Calculated properties

Crystal  System  Theory  Remark  Result
F-substituted O dangling bond (one Al back bond) near the amorphous Al2O3/monolayer WSe2 interface  1.2 Å into the amorphous Al2O3 from interface 2  r2SCAN+rVV10  one site in one model; the defect moves or rebonds away from this site; includes a wider rearrangement of the stack; not checked against measurements  passivation reaction energy (negative if exothermic) exchanging atoms with F2 molecules and O2 molecules (Fermi level at mid-gap of monolayer WSe2) -1.24 eV
O dangling bond (backed by one Ge) with F in place of the O near the interface of GeO2 on Ge(001)  5.0 Å into the amorphous GeO2 from interface 2  HSE06  one site in one model; not checked against measurements  reaction energy for passivation exchanging atoms with gas-phase F2 and O2, Fermi level at mid-gap of Ge, exothermic negative -3.18 eV